Computed values

cubic intermetallic HfRuZn4 (F-43m), 99Ru Mössbauer parameters by DFT (r2SCAN) -> Ru IS vs. Ru metal -0.62 mm/s, eQV_zz(Ru) 0.00 mm/s
cubic francium ruthenium bromide (Fr2RuBr6) (Fm-3m), 99Ru Mössbauer parameters by r2SCAN+rVV10 -> Ru IS vs. Ru metal -0.48 mm/s, eQV_zz(Ru) -1.55 mm/s, EFG V_zz (Ru) -20.1 ×10²¹ V/m², electric field gradient asymmetry η at the ruthenium nucleus 0.00